Formula; Symmetry; System; Functional; Result
4H-silicon carbide; -; H-Ga pair (H_i–Ga_Si), 4H polytype, charge 0, C1 symmetry, atom: the defect's H, with 1 C and 1 Ga as neighbours; r2SCAN; "on-site force constant along the stiffest axis (all other atoms fixed) 30.4 eV/Å²; intermediate principal value of the onsite force-constant tensor Φii (all other atoms clamped) 5.88 eV/Å²; minimum principal value of the onsite force-constant tensor Φii (all other atoms clamped) 1.36 eV/Å²; ΔZPE (H − D, harmonic approximation) 83 meV"
monoclinic hafnium oxide; P21/c; H-Y pair (H_i–Y_Hf), charge 0, C1 symmetry, atom: the defect's H, with 1 O, 1 Hf and 1 Y as neighbours; r2SCAN; "on-site force constant along the stiffest axis (all other atoms fixed) 43.4 eV/Å²; intermediate principal value of the onsite force-constant tensor Φii (all other atoms clamped) 2.80 eV/Å²; minimum principal value of the onsite force-constant tensor Φii (all other atoms clamped) 2.01 eV/Å²; ΔZPE (H − D, harmonic approximation) 89 meV"
diamond cubic Si; Fd-3m; B on Si's site next to S on Si's site, charge 0, C3v symmetry, atom: the defect's B, with 3 Si as neighbours; r2SCAN; "on-site force constant along the stiffest axis (all other atoms fixed) 16.8 eV/Å²; intermediate principal value of the onsite force-constant tensor Φii (all other atoms clamped) 16.3 eV/Å²; minimum principal value of the onsite force-constant tensor Φii (all other atoms clamped) 3.98 eV/Å²"